First-principles data

- amorphous Ga-Zn-O with Ga:Zn = 1:1, Ga atom (neighbours O at 1.85, 1.85 and 1.85 Å; nearest metal Zn at 3.01 Å; 2.0 Å from the defect) with the most spin in its sphere at an O vacancy (charge +1; the missing O was bonded to 3 Ga; nearest metals Ga at 1.8 Å, Ga at 2.0 Å, Ga at 2.1 Å, Zn at 3.3 Å and Zn at 3.6 Å): LAK on r2SCAN geometries (remark: a learned potential made the glass; this form is never the stable one in HSE06) net s spin on the atom (in its PAW sphere) 0.110 electrons, net p spin on the atom (in its PAW sphere) 0.111 electrons, net d spin on the atom (in its PAW sphere) 0.004 electrons
- β-Ga2O3 (C2/m), Cd on Ga's site, on the 4i site with 6 O neighbours at a mean 2.00 Å: HSE06 (remark: may be too shallow; the host's gap may be too narrow; not checked against measurements) transition level above valence band (0/-1) 0.96 eV, transition level below conduction band (0/-1) 3.26 eV
- amorphous SiO2 with 4.1 OH per 100 Å² of surface, reaction O-[C3H9Si]* + MoOF4 → O-MoOF3* + [C3H9Si]F at a full inhibitor layer of (dimethylamino)trimethylsilane (bound by SiMe3(NMe2) + H* → SiC3H9* + C2H7N; 2.8 per nm²), less one molecule per cell,, 1.45 nm² periodic slab, gas held at 10 Pa: transition-state theory on optB88-vdW//r2SCAN+rVV10 (remark: not checked against measurements; one patch of a glass that a learned potential made; the slab has a lower form; with estimated vibrations) log10 of the rate constant of the reaction from the adsorbed state in s⁻¹ (400 °C) 0.7
- layered hexagonal Al0.75Sc0.25N doped with 8.33 cat% Ga, held flat, film constrained in plane to the (0001) net of the wurtzite phase, equibiaxial strain -2%, alloy modeled by one Al32Sc12Ga4N48 SQS: LDA (remark: not checked against measurements) lattice constant a 3.140 Å, lattice constant c 4.543 Å
- (2×1)-reconstructed Si(100) carrying one F on every dimer atom, etch step (*Si)SiF3 + HF(g) → *SiH + SiF4(g) (HF breaking the last Si-Si back bond; once the site has reacted with 2 F2; Ge in place of one of the site's Si neighbours), 1.18 nm² surface cell: r2SCAN+rVV10 zero-point correction to the activation barrier (from the adsorbed state) -0.08 eV, zero-point correction to the transition-state energy (relative to the separated reactants) -0.02 eV, zero-point correction to the adsorption energy before reaction 0.05 eV, zero-point correction to the reaction energy (from the separated reactants to the separated products) 0.01 eV
- gaseous Zr(NMe2)3⁻, singlet, anion of: tris(dimethylamido)zirconium: ωB97X-D3(BJ) (remark: more diffuse functions might bind the anion more) Zr-N distance (center to ligand) 2.073 Å, N-Zr-N angle 120 degrees
- free-standing (100) slab of antipolar orthorhombic (Pbca) HfO2 with 6 cation layers, planes indexed using lattice constants 10.0, 5.2, 5.0 Å, after adsorption of 2 HF on each face of the 26 Å² cell: r2SCAN+rVV10 (remark: not checked against measurements) surface energy (mean of both faces, relative to the crystal and free HF at 0 K) -0.82 J/m², energy relative to the bulk monoclinic (P21/c) phase and free HF at 0 K -201.4 meV per cation, energy of the crystal that it was cut from relative to the bulk monoclinic (P21/c) phase 24.0 meV per cation, energy change from the bare film (per HF taken up, negative if favorable) -2.622 eV
- hcp Ru(0001) / 4 atomic planes of hcp Re(0001) / hcp Ru(0001) junction, listed bottom to top, strain ≤ 1.3%, close-packed rows parallel: r2SCAN (remark: this method missed its lab check; an idealized interface) work of adhesion (between the Re and the upper Ru) 5.98 J/m²
- a-InGaZnO4 cooled at a rate of 3 × 10¹² K/s, O atom (of a hydroxyl; neighbours Zn at 1.88 Å (which has 4 O), In at 2.20 Å (6 O); H at 0.997 Å; 1.0 Å from the defect) at an O vacancy holding two H (charge +2; as one H on metal and a hydroxyl; the missing O was bonded to 1 In, 1 Ga and 2 Zn; nearest metals Ga at 1.9 Å, Zn at 2.1 Å, Zn at 2.5 Å, In at 2.6 Å and Ga at 3.5 Å): LAK on r2SCAN geometries (remark: such values missed their lab check; a learned potential made the glass; includes a lasting rearrangement of the glass) quadrupole coupling C_Q of ¹⁷O -4.30 MHz, field-gradient asymmetry η 0.57
- S diffusion along the Σ11 (113)[1-10] symmetric tilt grain boundary in fcc Cu: PBEsol (remark: the same calculation in r2SCAN missed its lab check) migration barrier of the pair of substitutional S and a vacancy on Cu sites (along [1-10]) 0.73 eV, migration barrier of the pair of substitutional S and a vacancy on Cu sites (along [33-2]) 0.96 eV, migration barrier of the S interstitial or interstitialcy (along [1-10]) 1.22 eV, migration barrier of the S interstitial or interstitialcy (along [33-2]) 1.55 eV
- amorphous multicomponent oxide with In, Ga and Zn cations in a mole ratio of 5:1:3, Zn atom (bonded to 4 O; 3.38 Å from the defect) at interstitial H (charge +1; as a hydroxyl; nearest metals Ga at 2.4 Å, Zn at 2.5 Å, Zn at 2.6 Å, Zn at 3.1 Å and Ga at 3.2 Å): LAK on r2SCAN geometries (remark: such values missed their lab check; a learned potential made the glass; includes a lasting rearrangement of the glass) quadrupole coupling C_Q of ⁶⁷Zn 27.6 MHz
- interstitial H near the interface of amorphous ZrO2 on amorphous Al2O3, 2.8 Å into the amorphous ZrO2 from interface 1, bonded to 1 O at charge +1, bonded to 2 Zr at charge -1, Fermi level at the VBM of amorphous ZrO2, against H2 molecules: r2SCAN (remark: one site in one model; not checked against measurements) formation energy (charge -1) 3.70 eV
- CoF2 + H⁺ + 2e⁻ channel in the electron ionization of gas-phase CoHF2: B2GP-PLYP-D3(BJ)//ωB97X-D3(BJ) (remark: not checked against measurements; spin-contaminated) thermochemical threshold energy at 0 K 14.47 eV
- amorphous In-Ga-Zn oxide (In:Ga:Zn = 1:3:2), Ga atom (bonded to 4 O; 2.99 Å from the defect) at interstitial H (charge +1; as a hydroxyl; nearest metals Zn at 2.5 Å, In at 2.7 Å, Zn at 2.8 Å, Ga at 3.0 Å and Zn at 3.0 Å): HSE06 on r2SCAN geometries (remark: such values missed their lab check; a learned potential made the glass) quadrupole coupling C_Q of ⁷¹Ga 18.0 MHz
- 4-hydroxypent-3-en-2-one (acetylacetone enol) adsorbed on the bare RuO2 (110) facet, coverage 0.85 per nm², reacted: split into C5H7O2 (on Ru) and H (on O), 1 O-H bond opened: r2SCAN+rVV10 (remark: this method missed its lab check; the slab's magnetism is unchecked; the slab's magnetism is probably much exaggerated; other products may be lower) reactive adsorption energy from the gas (negative if exothermic) -2.81 eV
- gaseous CHClBr2, name: dibromochloromethane: ωB97X-D3(BJ) zero-point energy 0.524 eV, lowest harmonic wavenumber 172 cm-1, highest harmonic wavenumber 3215 cm-1